monoclinic (P21/c) HfO2 with Sr on 6.25% of the cation sites and compensating vacancies on 3.12% of the O sites, with the dopants filling adjacent cation planes in turn, normal to the polar phase's b axis, stress-free, Hf30Sr2O62 cell
functional: HSE06
remark: not checked against measurements
mean optical permittivity: 4.15

wurtzite-type Al0.83Sc0.17N with gadolinium substituted on 12.5% of the cation sites, stress-free, one quasi-random Al34Sc8Gd6N48 cell
functional: PBEsol
longitudinal sound speed along c at open circuit: 7.80 km/s

[Ti(HPO4)(OH)3(H2O)2]⁻(aq), octahedral, singlet, ligand bound by 1 phosphoryl O, protonated at phosphoryl O; ligand, in any protonation state: phosphate
functional: ωB97M-V/SMD//B3LYP-D4 with 12 explicit outer waters
total intrinsic atomic orbital charge on the outer waters: -0.19 e

Nb (columbium) [Im-3m, no. 229], W_Nb at the unstable stacking fault along the 1/2[1-11] slip path on (110)
functional: r2SCAN
remark: not checked against measurements
segregation energy (on the site nearest the fault plane, negative if bound): 0.226 eV
segregation energy (on the lowest site near the fault, negative if bound): -0.011 eV
change in the fault energy per 1% of sites (estimated for a dilute random solution): 10.2 mJ/m²

cuprite red copper oxide, manganese at the copper position (Mn_Cu)
functional: r2SCAN
Bader charge of the Mn atom (defect charge +1): 1.18 e
Bader charge of the Mn atom (defect charge 0): 0.99 e

beta-trisilicon tetranitride, gold at the silicon position (Au_Si), charge -3, Au relaxed off the site, no free-carrier scattering, 1e20 defects/cm³
functional: PBEsol (partly with r2SCAN force constants) + T-matrix and Boltzmann transport
remark: the same calculation in r2SCAN missed its lab check on dopants that give free carriers; this method makes the pure crystal's conductivity far too high
mean phonon-defect scattering rate from the mass change alone (2 THz): 11 ns⁻¹
mean phonon-defect scattering rate from the mass change alone (3 THz): 140 ns⁻¹
mean phonon-defect scattering rate from the mass change alone (4 THz): 470 ns⁻¹
mean phonon-defect scattering rate from the mass change alone (6 THz): 130 ns⁻¹
mean phonon-defect scattering rate from the mass change alone (8 THz): 79 ns⁻¹
mean phonon-defect scattering rate from the mass change alone (12 THz): 67 ns⁻¹

gas-phase reaction MoCl4(OH) → MoCl4 + OH
functional: a collision-limit estimate on CCSD(T)//PBE0-D3(BJ)
remark: not checked against measurements
log10 of an upper bound on the high-pressure rate constant in s⁻¹ (200 °C): -9.8
log10 of an upper bound on the high-pressure rate constant in s⁻¹ (300 °C): -5.1
log10 of an upper bound on the high-pressure rate constant in s⁻¹ (400 °C): -1.9

bare noncrystalline Al2O3, (dimethylamino)trimethylsilane adsorbed, 1.11 nm² cell, gas at 10 Pa
functional: transition-state theory on optB88-vdW//r2SCAN+rVV10
remark: not checked against measurements; one patch of a glass that a learned potential made
log10 of the equilibrium fractional coverage by the intact molecule, ignoring reactions (250 °C): 0.0

an adatom of Ti on free-standing monolayer SnS (puckered)
functional: HSE06
remark: the same atoms are lower as another defect; such values missed their lab check
transition level above valence band (+1/-1): 1.26 eV
transition level below conduction band (+1/-1): 0.97 eV
transition level relative to the vacuum level (+1/-1): -3.95 eV

amorphous indium zinc oxide (In:Zn = 1:5 in atomic ratio) with interstitial hydrogen, charge -1, with H bonded to Zn at 1.61 Å, Zn at 1.66 Å, and 2.27 Å from the nearest O
functional: r2SCAN
remark: a learned potential made the glass; this method's wavenumbers just missed their lab check
highest harmonic wavenumber of H: 1857 cm-1
Bader charge of H: -0.44 e

interstitial Ba atom in amorphous hydrogenated silicon nitride, a-SiN:H, containing 20 at.% H, charge +1, mean over cells' lowest sites
functional: r2SCAN
remark: this method missed its lab check; the glass is a bond-switching model; charge or spin leaves the guest in some cells
distance from Ba to its nearest atom: 2.62 Å

reaction of adsorbed AlF with adsorbed H to give adsorbed Al and adsorbed HF on the Al/Ni-terminated (110) surface of NiAl
functional: optB88-vdW//rev-vdW-DF2
remark: this method puts whole depositions too far uphill
reaction energy (each species adsorbed separately): 2.38 eV

bare Mo(110), surface Mo atom (bonded to 10 Mo, and to 2 Cl and P of the adsorbate; 0.3 Å above the adsorbate-free surface's top heavy atom) beside reacted PCl3 (split into P (on Mo) and 3 × Cl (on Mo)), coverage 0.89 per nm²
functional: r2SCAN ΔSCF on r2SCAN+rVV10 geometries
remark: its lab check passed, but had no case like this; other products may be lower
core-level Mo 3d5/2 binding energy (from the Fermi level, calibrated to one measured line): 228.00 eV
core-level Mo 3d5/2 binding-energy shift (relative to the substrate's own line): 0.11 eV
initial-state part of the Mo 3d5/2 shift (relative to the substrate's own line): 0.33 eV
final-state (screening) part of the Mo 3d5/2 shift (relative to the substrate's own line): -0.22 eV

BaCuSn2 [Cmcm], r2SCAN structure, axes c < a < b
functional: LAK + Boltzmann transport with a constant mean free path
remark: not checked against measurements
transverse orbital magnetoresistance Δρ/ρ (averaged over three axes, with field times mean free path at 100 T nm): 3.6 %
transverse orbital magnetoresistance Δρ/ρ (averaged over three axes, with field times mean free path at 1000 T nm): 81 %
longitudinal orbital magnetoresistance Δρ/ρ (averaged over three axes, with field times mean free path at 100 T nm): 1.6 %
longitudinal orbital magnetoresistance Δρ/ρ (averaged over three axes, with field times mean free path at 1000 T nm): 20 %

amorphous 5:1:3 indium-gallium-zinc oxide, In atom (bonded to 6 O; 3.53 Å from the defect) at an O vacancy (charge 0; the missing O was bonded to 3 In and 1 Zn; nearest metals In at 1.7 Å, In at 1.9 Å, Zn at 2.2 Å, In at 2.7 Å and In at 3.5 Å)
functional: HSE06 on r2SCAN geometries
remark: such values missed their lab check, which had only other elements; a learned potential made the glass
quadrupole coupling C_Q of ¹¹⁵In: -270 MHz

amorphous In-Ga-Zn oxide (In:Ga:Zn = 3:1:1), O atom (bonded to 2 In and 1 Ga; 2.34 Å from the defect) at interstitial H (charge -1; as H on metal; nearest metals Ga at 1.6 Å, Ga at 2.1 Å, Ga at 3.1 Å, In at 3.2 Å and In at 3.2 Å)
functional: r2SCAN
remark: such values missed their lab check; a learned potential made the glass; usually not the lowest form at this charge
quadrupole coupling C_Q of ¹⁷O: 5.78 MHz
field-gradient asymmetry η: 0.50

clean Si0.75Ge0.25(001)-2×1, band of the scissor of SiH2 bonded to Si (mixed with the scissor of SiH2 bonded to two Si; one mode per cell) at the reacting site after the step Si2H6(g) → Si2H5* + H* (at the two atoms of one dimer (bare Si and bare Si)), 2.4 nm² cell
functional: r2SCAN+rVV10
remark: the product may have lower forms
harmonic wavenumber: 896 cm-1
harmonic wavenumber with D in place of H: 648 cm-1

[MoF2(OH)2(H2O)2] dissolved in water, distorted octahedral, triplet
functional: B3LYP-D4/C-PCM with no outer waters
O-H bond length of the most positive H: 0.973 Å
zero-point energy: 210.9 kJ/mol
coordination number of Mo: 6

amorphous 2:2:1 indium-gallium-zinc oxide, In atom (bonded to 6 O; 3.12 Å from the defect) at interstitial H (charge -1; as H on metal; nearest metals In at 1.9 Å, In at 2.0 Å, In at 2.8 Å, In at 3.1 Å and In at 3.4 Å)
functional: r2SCAN
remark: such values missed their lab check, which had only other elements; a learned potential made the glass; usually not the lowest form at this charge; the sign means little, as η is near 1
quadrupole coupling C_Q of ¹¹⁵In: -150 MHz
field-gradient asymmetry η: 0.97

AlEt3 adsorbed on Si(100)-(2×1), with one Cl on each dimer atom, coverage 0.85 per nm², intact
functional: r2SCAN+rVV10
remark: at best metastable, as a reacted form is lower in r2SCAN+rVV10
net Bader charge on the adsorbate: 0.01 e
vacuum level shift on adsorption: 0.17 eV

amorphous In2O3 (a-In2O3), In atom (bonded to 5 O; 3.31 Å from the defect) at interstitial H (charge +1; as a hydroxyl; nearest metals In at 2.6 Å, In at 2.8 Å, In at 2.9 Å, In at 3.2 Å and In at 3.3 Å)
functional: r2SCAN
remark: such values missed their lab check, which had only other elements; a learned potential made the glass
quadrupole coupling C_Q of ¹¹⁵In: 252 MHz
field-gradient asymmetry η: 0.47

iodine–hafnium neutral-atom pair in isolation, lowest electronic state found, relative to the separate atoms
functional: scalar-relativistic PBE0
remark: not checked against measurements
interaction energy (0.4 Å apart): 8287.5 eV
interaction energy (0.45 Å apart): 5707.4 eV
interaction energy (0.5 Å apart): 4060.4 eV
interaction energy (0.6 Å apart): 2208.1 eV
interaction energy (0.7 Å apart): 1260.7 eV
interaction energy (0.8 Å apart): 745.0 eV

ZrSi2 [Cmcm], Zr-Si divacancy
functional: RPBE
remark: the same calculation in r2SCAN missed its lab check on diffusion in compounds; a lower path may exist
migration barrier (along a): 2.09 eV
activation energy of diffusion, formation plus migration (along a, stoichiometric crystal at 300 °C): 4.35 eV
migration barrier (along c): 2.08 eV
activation energy of diffusion, formation plus migration (along c, stoichiometric crystal at 300 °C): 4.33 eV

amorphous InGaO_x (In/Ga = 2/1), O atom (bonded to 2 In and 1 Ga at 1.88 to 2.14 Å), defect-free, quenched sample 1
functional: r2SCAN
remark: such values missed their lab check; a learned potential made the glass
quadrupole coupling C_Q of ¹⁷O: 5.52 MHz
field-gradient asymmetry η: 0.63

gaseous Mo(C2H4)(CO)⁺, sextet, cation of: carbonyl(ethylene)molybdenum
functional: ωB97X-D3(BJ)
remark: a ground state's spin is unsure
Hirshfeld charge on the Mo atom: 0.57 e
Hirshfeld charge on the ethylene ligand: 0.26 e
Hirshfeld charge on the carbonyl ligand: 0.17 e
Hirshfeld spin population on the Mo atom: 4.55
Hirshfeld spin population on the ethylene ligand: 0.21
Hirshfeld spin population on the carbonyl ligand: 0.24

4H-SiC [P63mc], Ge on Si's site, 4H polytype, charge 0, on the Si site with 4 C at 1.89 to 1.90 Å, atom: Si with 4 C at 1.87 to 1.90 Å, 3.1 Å from the defect
functional: r2SCAN ΔSCF
remark: such values missed their lab check; the frozen core may make Si's shifts 10 to 20% too large
core-level Si 2p binding-energy shift (relative to the same site in the perfect crystal): -0.03 eV
core-level Si 2p binding-energy shift (relative to the mean over Si's sites in the perfect crystal): -0.01 eV
initial-state part of the Si 2p shift (relative to the same site in the perfect crystal): -0.04 eV
final-state (screening) part of the Si 2p shift (relative to the same site in the perfect crystal): 0.01 eV

GaNiY [Pnma, no. 62], axes b < a < c
functional: r2SCAN
lattice constant a: 6.901 Å
lattice constant b: 4.292 Å
lattice constant c: 7.221 Å

iPrOH adsorbed on Si0.5Ge0.5(100), with OH on each dimer's Si and H on its Ge, on alternate sides of the row, coverage 0.82 per nm², intact
functional: RPBE-D3//r2SCAN+rVV10
remark: not checked against measurements; one random arrangement of the alloy
adsorption energy (negative if bound): -0.68 eV

amorphous 5:1:6 indium-gallium-zinc oxide, O atom (bonded to 2 In and 1 Zn at 1.96 to 2.12 Å), defect-free, quenched sample 3
functional: LAK on r2SCAN geometries
remark: such values missed their lab check; a learned potential made the glass
quadrupole coupling C_Q of ¹⁷O: 5.01 MHz

reaction AlCpCl2* → AlCpCl* + Cl* on Al/Co-terminated CoAl(110)
functional: optB88-vdW//rev-vdW-DF2
remark: this method puts whole depositions too far uphill
reaction energy (each species adsorbed separately): -0.09 eV

strontium-doped Hf0.75Zr0.25O2 in the polar Pca2_1 phase, Sr on 3.12% of cation sites with compensating V_O on 1.56% of O sites, stress-free, one quasi-random Hf23Zr8SrO63 cell, single domain, axis 1 the long one and 3 along the polarization as counted from fluorite
functional: HSE06
remark: not checked against measurements
elastic constant C11: 356 GPa
elastic constant C22: 393 GPa
elastic constant C33: 391 GPa
elastic constant C23: 126 GPa
elastic constant C13: 104 GPa
elastic constant C12: 136 GPa

O at the asymmetric 52.2° grain boundary (3 -4 0)/(2 -11 10) (Σ75) in fcc Cu, lowest arrangement found, 2.09 solute atoms per nm²
functional: r2SCAN
remark: the solute changed the boundary's structure
shortest O-Cu distance: 1.93 Å
mean Bader charge of the O solute atoms: -1.10 e
mean Voronoi volume of the O solute atoms: 9.9 Å³